Calculated properties

* amorphous oxide of Ga and Zn in the atomic ratio 2:1, O atom (bonded to 3 Ga; to 2 Ga and 1 Zn without the defect; 3.85 Å from the defect) at an O vacancy holding one H (charge -1; as H on metal; the missing O was bonded to 2 Ga and 1 Zn; nearest metals Ga at 1.4 Å, Zn at 1.8 Å, Ga at 2.2 Å, Ga at 3.1 Å and Ga at 3.2 Å): r2SCAN (remark: such values missed their lab check; a learned potential made the glass; metals trap two of the electrons; the sign means little, as η is near 1) C_Q (e²qQ/h) of ¹⁷O 3.96 MHz, asymmetry parameter η of the electric field gradient tensor 0.99
* amorphous In-Zn oxide (In:Zn = 2:1), O atom (bonded to 3 In and 1 Zn at 2.11 to 2.27 Å), defect-free, quenched sample 5: HSE06 on r2SCAN geometries (remark: such values missed their lab check; a learned potential made the glass) C_Q (e²qQ/h) of ¹⁷O 3.61 MHz
* amorphous oxide of In and Ga in the atomic ratio 2:1, O atom (bonded to 1 In and 2 Ga; 2.71 Å from the defect) at an O vacancy holding one H (charge -1; as H on metal; the missing O was bonded to 1 In and 2 Ga; nearest metals In at 1.5 Å, Ga at 2.1 Å, Ga at 2.1 Å, In at 3.2 Å and Ga at 3.4 Å): r2SCAN (remark: such values missed their lab check; a learned potential made the glass; the structure isn't a minimum in HSE06; it may ionize in a larger cell; metals trap two of the electrons, and in HSE06 such forms are almost never as stable as charge +1) C_Q (e²qQ/h) of ¹⁷O -4.42 MHz, asymmetry parameter η of the electric field gradient tensor 0.86
* amorphous In-Zn oxide (In:Zn = 5:1), O atom (bonded to 3 In and 1 Zn; 2.87 Å from the defect) at interstitial H (charge -1; as H on metal; nearest metals In at 1.9 Å, In at 2.0 Å, In at 2.8 Å, Zn at 3.0 Å and In at 3.2 Å): HSE06 on r2SCAN geometries (remark: such values missed their lab check; a learned potential made the glass; usually not the lowest form at this charge; includes a lasting rearrangement of the glass) C_Q (e²qQ/h) of ¹⁷O -1.39 MHz
* amorphous phase of In-Ga-Zn-O with 10:1:1 cation stoichiometry, O atom (bonded to 4 In; 2.58 Å from the defect) at interstitial H (charge +1; as a hydroxyl; nearest metals In at 2.5 Å, In at 2.6 Å, In at 2.6 Å, In at 2.8 Å and In at 3.1 Å): r2SCAN (remark: such values missed their lab check; a learned potential made the glass; includes a lasting rearrangement of the glass) C_Q (e²qQ/h) of ¹⁷O -2.31 MHz, asymmetry parameter η of the electric field gradient tensor 0.51
* amorphous phase of In-Ga-Zn-O with 2:3:1 cation stoichiometry, O atom (bonded to 1 In, 2 Ga and 1 Zn; 3.01 Å from the defect) at an O vacancy (charge 0; the missing O was bonded to 2 In and 1 Ga; nearest metals Ga at 1.5 Å, In at 1.7 Å, In at 2.5 Å, Ga at 2.8 Å and Zn at 3.1 Å): r2SCAN (remark: such values missed their lab check; a learned potential made the glass) C_Q (e²qQ/h) of ¹⁷O -2.56 MHz, asymmetry parameter η of the electric field gradient tensor 0.80
* amorphous phase of In-Ga-Zn-O with 3:2:1 cation stoichiometry, O atom (bonded to 3 In and 1 Ga; 2.75 Å from the defect) at interstitial H (charge -1; as H on metal; nearest metals Ga at 1.6 Å, Ga at 2.9 Å, In at 3.0 Å, Zn at 3.5 Å and Ga at 3.5 Å): r2SCAN (remark: such values missed their lab check; a learned potential made the glass; usually not the lowest form at this charge) C_Q (e²qQ/h) of ¹⁷O -2.03 MHz, asymmetry parameter η of the electric field gradient tensor 0.71
* amorphous In-Ga-Zn oxide (In:Ga:Zn = 3:1:1), O atom (bonded to 3 In and 1 Ga; 3.09 Å from the defect) at an O vacancy (charge +2; the missing O was bonded to 1 In, 1 Ga and 1 Zn; nearest metals In at 2.1 Å, Ga at 2.1 Å, Zn at 2.4 Å, In at 3.2 Å and Ga at 3.3 Å): r2SCAN (remark: such values missed their lab check; a learned potential made the glass; the sign means little, as η is near 1) C_Q (e²qQ/h) of ¹⁷O 3.26 MHz, asymmetry parameter η of the electric field gradient tensor 0.94